Computed values

TiHfSrPbO6 [No. 216] | LDA (remark: doubtful) | hole conductivity effective mass (directional harmonic mean) 1.414 m0
Al2CS [No. 160] | PBE | hole conductivity effective mass (directional harmonic mean) 0.482 m0 | Voigt–Reuss–Hill shear modulus 58.21 GPa | isotropic Young's modulus in the Voigt–Reuss–Hill (VRH) scheme 143.1 GPa | c11 217.7 GPa | c12 60.73 GPa
rutile GeO2 [P42/mnm], -1% uniaxial strain along [001] | LDA | hole conductivity effective mass (directional harmonic mean) 1.264 m0 | strain energy E_s 1.379 meV/atom | applied uniaxial stress (σ > 0 for tension) -4.551 GPa
Lu2Si2O7 [No. 227], +0.5% uniaxial strain along [110] | PBEsol (remark: doubtful) | hole conductivity effective mass (directional harmonic mean) 1.315 m0
ordered Ge0.25Si0.75O2 [No. 12], +2% uniaxial strain along [001] | LDA | hole conductivity effective mass (directional harmonic mean) 1.269 m0 | strain energy E_s 2.744 meV/atom | applied uniaxial stress (σ > 0 for tension) 5.800 GPa
Na2K2H4SeS3 [No. 8], +6.75% shear strain between [100] and [010] | r2SCAN | hole conductivity effective mass (directional harmonic mean) 1.051 m0 | strain energy E_s 4.355 meV/atom | σ_shear 0.994 GPa
ordered Ga0.625Al0.375N [No. 156], -1% uniaxial strain along [1-100] | PBEsol | hole conductivity effective mass (directional harmonic mean) 0.667 m0 | strain energy E_s 1.063 meV/atom | applied uniaxial stress (σ > 0 for tension) -2.998 GPa
ordered Ga0.5Al0.5P [No. 156], +1.2% biaxial strain in the (11-20) plane | LDA | hole conductivity effective mass (directional harmonic mean) 0.295 m0 | strain energy E_s 3.364 meV/atom | average in-plane normal stress (+ tensile, − compressive) 2.233 GPa
Ga2SiO5 [No. 58] | r²SCAN+D3(BJ) (remark: doubtful) | hole conductivity effective mass (directional harmonic mean) 4.457 m0
Al3ScZn2O8 [No. 166] | PBEsol | hole conductivity effective mass (directional harmonic mean) 1.318 m0 | Voigt–Reuss–Hill shear modulus 94.01 GPa | isotropic Young's modulus in the Voigt–Reuss–Hill (VRH) scheme 241.5 GPa | c11 320.2 GPa | c12 115.2 GPa
Zr3GeO8 [No. 47] | r2SCAN | hole conductivity effective mass (directional harmonic mean) 2.126 m0
beta-Si3N4 [P63/m], at 15 GPa | WC | hole conductivity effective mass (directional harmonic mean) 0.975 m0
BeMgSe4 [No. 14] | PBE | hole conductivity effective mass (directional harmonic mean) 0.373 m0
ordered Ge0.5Si0.5SSe [No. 1], P1 order with 58% unlike pairs | rVV10 (remark: doubtful) | hole conductivity effective mass (directional harmonic mean) 0.640 m0
Li2PbO2 [C2/c] | PBE (remark: doubtful) | hole conductivity effective mass (directional harmonic mean) 1.529 m0
wurtzite ZnSe [P63mc] | r2SCAN | hole conductivity effective mass (directional harmonic mean) 0.331 m0 | melting point 1615 K [experiment: melting point 1793 K (wurtzite); ZnSe (zincblende, F-43m): hole mass 0.6 m_e]